| formula | symmetry | system | functional | result | expt. |
|---|---|---|---|---|---|
| intermetallic La3Ir | Pnma | - | r²SCAN | calculated density 7.95 g/cm3; energy above the convex hull of competing phases -3 meV atom⁻¹; E_coh 5.26 eV/atom; DOS at E_F 0.98 per eV per atom | - |
| yttrium scandium oxide (YSc2O) | R-3m | - | a learned potential, on a structure that the potential relaxed and DFT didn't | V_MLIP (MLIP-relaxed geometry, not DFT-relaxed) 19.01 Å3/atom; MLIP formation energy (MLIP-relaxed structure, no DFT relaxation) -1.503 eV/atom; MLP-predicted formation energy with respect to competing phases for a structure relaxed by the MLP only, without DFT 160 meV atom⁻¹ | - |
| potassium thallium rhenium oxide (KTlRe2O8) | P-1 | (010)-oriented surface | r²SCAN | γ_surf 0.18 J/m^2 | - |
| rock-salt ThC | Fm-3m | - | r²SCAN | bulk elastic modulus 139 GPa | bulk modulus 109 GPa |
| ceria (CeO2) | Fm-3m | - | r²SCAN | bulk elastic modulus 192 GPa | bulk modulus 220 GPa (fluorite) |
| HgGaAlGeAs4 | I-4 | (110)-oriented surface | r²SCAN | γ_surf 0.63 J/m^2 | - |
| rubidium copper titanium selenide (Rb2Cu2TiSe4) | P4_2/mcm | - | r2SCAN+rVV10 | bulk elastic modulus 35 GPa | - |
| lithium aluminum sulfide (LiAlS2) | P-4m2 | temperature: 300 | r²SCAN | r2SCAN BTE lattice thermal conductivity along c at room temperature 17.91 W/(m K) | - |